DFT-HSE06 gives the (100) surface of HfTiNiSi2 in I-4m2 (3.8 Å film) a calculated band gap of 0.28 eV.
HISS predicts that the CaInO₂Cl(100) surface in C2/m (5.4 Å thick film) has a calculated band gap of 3.55 eV.
DFT-HSE06 predicts that the In₂GaSb₃(001) surface in C2/m (16.8 Å thick film) has a calculated band gap of 0.00 eV.
DFT-PBEsol gives the (11-20) surface of La2FePdO6 in R-3 (8.5 Å film) (remark: not the ground state) a calculated band gap of 0.26 eV.
DFT-r2SCAN gives the Co₃Cu₅(11-20) surface in R-3m (3.7 Å thick film) a calculated band gap of 0.00 eV.
optB88-vdW gives a 2D sheet of TiSTe in R-3m (3L) a calculated band gap of 0.00 eV.
DFT-HSE06 predicts that SnAg₂InBi in P3m1 has a calculated band gap of 0.00 eV.
sX-LDA gives the Be₃ZnCd₂Se₃Te₃(10-10) surface in P31m (6.1 Å thick film) a calculated band gap of 2.64 eV.
DFT-PBEsol gives ErAuSn in P6₃mc a calculated band gap of 0.00 eV.
DFT-HSE06 predicts that Ba2SrCaSe2S2 in P2/m has a calculated band gap of 2.95 eV.
EV93 predicts that the Ag₅Cu₃(11-20) surface in R3m (7.0 Å thick film) has a calculated band gap of 0.00 eV.
WC predicts that the Zr₂Sn(100) surface in P4/nmm (10.2 Å thick film) has a calculated band gap of 0.00 eV.
DFT-PBEsol gives Ga₄BNP₄ in Cm a calculated band gap of 0.38 eV.
HSE12s predicts that the CuPtSb(001) surface in Cmce (12.9 Å thick film) has a calculated band gap of 0.00 eV.
DFT-HSE06 gives the MoVC₂(10-10) surface in P-3m1 (7.4 Å thick film) a calculated band gap of 0.00 eV.
HSE06+D3 predicts that HfZr₂S₅Te in P1 has a calculated band gap of 1.38 eV.
B3LYP gives Li₂SiS₃ in Cc a calculated band gap of 4.83 eV.
DFT-HSE06 gives a thin (100)-oriented layer of TiMo₂Al₂ (thickness: approx. 10 Å, indexing: ordered cell, substitution: Pt for outermost Al) a calculated band gap of 0.00 eV.
DFT-HSE06 gives Sc3Cu4Si2 in P-62m a calculated band gap of 0.00 eV.
PBEsol+DMFT predicts that a thin (010)-oriented layer of TaMoSi (thickness ≈ 12 Å, indexed as {100} in the underlying tetragonal cell, Nb substituted for the outermost Ta) has a calculated band gap of 0.00 eV.
DFT-PBEsol gives CrFeSi in F-43m a calculated band gap of 0.00 eV.
DFT-HSE06 predicts that Ba₂MgS₂Br₂ in Fmmm has a calculated band gap of 3.45 eV.
HSE03+SOC predicts that the HfTi₂C₂N(110) surface in I4mm (6.6 Å thick film) has a calculated band gap of 0.00 eV.
revPBE0 predicts that FeBi₂F₈ in C2/m has a calculated band gap of 4.08 eV.
HSE03 gives Pt₃Ni in R-3m a calculated band gap of 0.00 eV.
MS1 predicts that the (100) surface of Y3Co in Pnma (3.4 Å film) has a calculated band gap of 0.00 eV. When bulk Y3Co (Pnma) is measured, the band gap is 0 eV (a metal, no gap).
DFT-HSE06 predicts that a thin (100)-oriented layer of MoB (≈8 Å thick, Mo → Fe substitution at the outermost Mo sites) has a calculated band gap of 0.00 eV.
optB88-vdW gives La₂Ir₂Pt₂P₃ in I-4m2 a calculated band gap of 0.00 eV.
WC predicts that the CoNiAs(110) surface in F-43m (7.6 Å thick film) has a calculated band gap of 0.00 eV.
DFT-PBEsol predicts that the Ti₂ZnAl(110) surface in P4/mmm (7.9 Å thick film) has a calculated band gap of 0.00 eV.
SCAN+rVV10 gives orthorhombic YbF₃ (remark: 4f levels left out) a calculated band gap of 8.83 eV.
DFT-PBEsol predicts that the (001) surface of RhPt2 in I41/amd (5.8 Å film) has a calculated band gap of 0.00 eV.